An O atom (of a hydroxyl; neighbours Zn at 2.04 Å (which has 4 O), Ga at 2.07 Å (5 O), Zn at 2.31 Å (4 O); H at 0.988 Å; 0.99 Å from the defect) at interstitial H (charge -1; as a hydroxyl; nearest metals Zn at 2.4 Å, Ga at 2.6 Å, Zn at 2.6 Å, Ga at 2.7 Å and Zn at 2.8 Å) in a-InGaZnO (In:Ga:Zn = 1:1:4) was studied in r2SCAN ΔSCF (remark: a learned potential made the glass; the structure isn't a minimum in HSE06; it may ionize in a larger cell; metals trap two of the electrons, and in HSE06 such forms are almost never as stable as charge +1; includes a lasting rearrangement of the glass; without the cell's charged background, about 0.2 eV higher per unit of positive charge), where its O 1s core-level shift (CLS) from the mean O binding energy in the pristine film equals 0.44 eV. An O atom (bonded to 2 Ga at 1.89 to 1.97 Å and 1 Zn at 2.03 Å; 2.3 Å from the defect's centre; 2.3 Å into the amorphous InGaZnO4 from the interface) at N on O's site with added H (charge 0; 0.7 Å into the amorphous InGaZnO4 from the interface) in a stack of amorphous Al2O3 on amorphous InGaZnO4 was studied in HSE06 ΔSCF (remark: atoms' shifts narrowly missed their lab check; one small model of the interface; includes a wider rearrangement of the stack), where its XPS binding-energy shift of O 1s from the same atom's defect-free value equals -0.33 eV. Within HSE06 ΔSCF, an O atom (bonded to 2 Si at 1.61 to 1.66 Å with an angle of 135°; 3.6 Å from the defect's centre; 0.5 Å into the Si from the interface) at a Si dangling bond (backed by three Si, a model of the Pb1 centre) with Sb in place of the Si (charge 0; 0.3 Å into the Si from the interface) in a stack of SiO2 on (001)-oriented Si (remark: atoms' shifts narrowly missed their lab check; one small model of the interface) is found to have a XPS binding-energy shift of O 1s from the same atom's defect-free value of 0.04 eV. Within HSE06 ΔSCF, an O atom (bonded to 1 Si at 1.71 Å and 2 Hf at 2.11 to 2.17 Å; 3.4 Å from the defect's centre; at the interface) at interstitial H (charge +1; 1.5 Å into the amorphous SiO2 from the interface) in a stack of layer of (001)-oriented m-HfO2 with an amorphous SiO2 underlayer (remark: atoms' shifts narrowly missed their lab check; one small model of the interface) is found to have a XPS binding-energy shift of O 1s from the same atom's defect-free value of 0.20 eV. Within r2SCAN ΔSCF, an O atom (of a hydroxyl; neighbours Zn at 1.99 Å (which has 4 O), Zn at 2.14 Å (5 O), In at 2.39 Å (6 O); H at 0.975 Å; 0.97 Å from the defect) at interstitial H (charge -1; as a hydroxyl; nearest metals Zn at 2.4 Å, In at 2.5 Å, Zn at 2.6 Å, In at 2.7 Å and Zn at 2.7 Å) in amorphous indium-zinc oxide (1:2 In:Zn) (remark: a learned potential made the glass; it may ionize in a larger cell; metals trap two of the electrons, and in HSE06 such forms are almost never as stable as charge +1; without the cell's charged background, about 0.2 eV higher per unit of positive charge) is found to have an O 1s core-level shift (CLS) from the mean O binding energy in the pristine film of 1.43 eV. An O atom (bonded to C; one of 3 alike) of gaseous tricarbonyl(nitrosyl)cobalt (Co(CO)3(NO)) (free molecule) was studied in all-electron r2SCAN ΔSCF on r2SCAN+rVV10 geometries, where its O 1s chemical shift referenced to the oxygen atom bonded to 2 H in the free H2O molecule equals 0.16 eV. An O atom (bonded to Mo, and to Pt of the surface) of intact adsorbed MoO2Cl2 on pristine platinum (111) substrate (areal coverage of 0.94 per square nanometer) was studied in r2SCAN ΔSCF on r2SCAN+rVV10 geometries (remark: not checked against measurements; partly dissociated, with a bond stretched by over 18%), where its O 1s binding energy shift relative to O bonded to Mo in gas-phase MoO2Cl2 (work function of the adsorbate-free surface added) equals -2.83 eV, its O 1s BE shift, initial-state part (adsorbate-free surface WF added, reference: O bonded to Mo in gas-phase MoO2Cl2) equals 0.23 eV and its electronic relaxation part of the work-function-corrected oxygen 1s XPS shift vs. O attached to Mo in MoO2Cl2 vapour (Φ of the adsorbate-free surface added) equals -3.06 eV. Within HSE06 ΔSCF on r2SCAN geometries, an O atom (neighbours Zn at 2.01 Å (which has 4 O), Zn at 2.05 Å (4 O), Zn at 2.06 Å (4 O), In at 2.18 Å (5 O)) in amorphous In-Zn oxide (In:Zn = 1:3) (defect-free, quenched sample 5) (remark: not checked against measurements; a learned potential made the glass) is found to have an O 1s core-level shift (CLS) from the mean O binding energy in the pristine film of 0.15 eV. An O atom (bonded to 3 Al at 1.74 to 1.83 Å; 3.4 Å from the defect's centre; 1.4 Å into the amorphous Al2O3 from the interface at the N face (000-1) of GaN) at an N dangling bond (backed by three Ga) with O in place of the N (charge 0; 1.2 Å into the GaN from the interface at the N face (000-1) of GaN) in a stack of GaN(0001)–Al2O3 interface structure was studied in PBEsol ΔSCF on HSE06 geometries (remark: atoms' shifts narrowly missed their lab check; one small model of the interface; the glass has partly ordered), where its O 1s BE shift (reference: mean peak position inside the amorphous Al2O3, defect absent) equals -0.09 eV, its initial-state O 1s CLS vs. the mean line of the defect-free a-Al2O3 interior equals 0.04 eV and its final-state contribution to the O 1s core-level shift relative to the mean line inside defect-free amorphous Al2O3 equals -0.13 eV. An O atom (bonded to 1 H at 1.00 Å and 2 Al at 1.76 to 1.80 Å; bonded to the added H; 1.2 Å into the amorphous Al2O3 from the interface) at an O vacancy with added H (charge +3; 1.6 Å into the amorphous Al2O3 from the interface) in a stack of amorphous Al2O3 layer on beta-Ga2O3(-201) was studied in HSE06 ΔSCF (remark: atoms' shifts narrowly missed their lab check; one small model of the interface; the glass has partly ordered; includes a wider rearrangement of the stack; atoms move off their sites; the passivant doesn't stay bonded at the defect; includes this model's interface dipole), where its total O 1s core-level shift referenced to the mean line of defect-free β-Ga2O3 equals 2.68 eV. Within PBEsol ΔSCF on r2SCAN+rVV10 geometries, an O atom (bonded to C, and to Hf of the surface; O-C 1.19 Å, O-surface Hf 2.32 Å) of intact adsorbed CoCp(CO)2 on bare monoclinic HfO2(-111) (coverage 0.76 per nm²) (remark: not checked against measurements) is found to have a core-level O 1s binding-energy shift (relative to O bonded to C in gaseous CoCp(CO)2) of -0.88 eV. An O atom (bonded to 2 Al at 1.80 to 1.97 Å, 1 Ga at 1.89 Å and 1 Zn at 2.19 Å; 4.6 Å from the defect's centre; 0.4 Å into the amorphous Al2O3 from the interface) at an O vacancy (charge +2; 1.4 Å into the amorphous InGaZn4O7 from the interface) in a stack of amorphous Al2O3 on amorphous InGaZn4O7 was studied in PBEsol ΔSCF on HSE06 geometries (remark: atoms' shifts narrowly missed their lab check; one small model of the interface), where its O 1s BE shift (reference: mean peak position inside the amorphous Al2O3, defect absent) equals 1.30 eV, its initial-state O 1s CLS vs. the mean line of the defect-free a-Al2O3 interior equals 1.83 eV and its final-state contribution to the O 1s core-level shift relative to the mean line inside defect-free amorphous Al2O3 equals -0.53 eV. An O atom (bonded to C, and to Si of the surface; one of 2 alike) of intact adsorbed Mo(CO)6 on bare (0001) β-Si3N4 (areal coverage of 0.67 per square nanometer) was studied in HSE06 ΔSCF on r2SCAN+rVV10 geometries (remark: not checked against measurements; the surface is metastable, as it has a lower form; at best metastable, as a reacted form is lower), where its shift in O 1s binding energy from O bonded to C in gaseous hexacarbonylmolybdenum equals -1.77 eV. Within PBEsol ΔSCF on r2SCAN+rVV10 geometries, an O atom (bonded to C; O-C 1.18 Å; one of 2 alike) of intact adsorbed dicobalt hexacarbonyl tert-butylacetylene on p(2×2)-O/Ir(111) (0.25 ML, fcc hollow) (areal coverage of 0.98 per square nanometer) (remark: not checked against measurements; at best metastable, as a reacted form is lower) is found to have a ΔEB(O 1s) + Φ(adsorbate-free surface), relative to gaseous Co2(CO)6(HC≡CtBu), O bonded to C of -2.62 eV. An O atom (bonded to H and O, and to Cu of the surface; one of 2 alike) of intact adsorbed H2O2 on pristine copper (100) substrate (areal coverage of 0.99 per square nanometer) was studied in r2SCAN ΔSCF on r2SCAN+rVV10 geometries (remark: not checked against measurements; at best metastable, as a reacted form is lower), where its O 1s core-level shift relative to O bonded to H and O in gas-phase H2O2 (adsorbate-free surface's work function added) equals -3.99 eV, its initial-state part of the O 1s shift (relative to O bonded to H and O in gaseous H2O2, after adding the adsorbate-free surface's work function) equals 1.87 eV and its final-state (screening) part of the O 1s shift (relative to O bonded to H and O in gaseous H2O2, after adding the adsorbate-free surface's work function) equals -5.86 eV. Within LAK ΔSCF on r2SCAN geometries, an O atom (neighbours Ga at 1.91 Å (which has 5 O), Zn at 1.93 Å (4 O), Zn at 2.05 Å (4 O), Zn at 2.08 Å (4 O); 2.76 Å from the defect) at interstitial H (charge -1; as H on metal; nearest metals Zn at 1.6 Å, Ga at 2.6 Å, Zn at 2.7 Å, Zn at 3.0 Å and Ga at 3.0 Å) in amorphous Ga-Zn oxide (Ga:Zn = 1:5) (remark: not checked against measurements; a learned potential made the glass; usually not the lowest form at this charge; includes a lasting rearrangement of the glass; without the cell's charged background, about 0.2 eV higher per unit of positive charge) is found to have an O 1s core-level shift (CLS) from the mean O binding energy in the pristine film of 0.18 eV.